Computed values

r2SCAN and HSE06 run on Gd2Te4O11 in C2/c finished: highest polar longitudinal frequency = 817 cm-1
r2SCAN and r2SCAN+rVV10 run on Ag3AsSe4 in Pmn21 finished: highest polar longitudinal frequency = 282 cm-1
DFT-r2SCAN run on WLiNa3O5 in P-1 finished: highest polar longitudinal frequency = 839 cm-1
r2SCAN and r2SCAN+rVV10 run on lithium tartrate in C2221 finished: highest polar longitudinal frequency = 3262 cm-1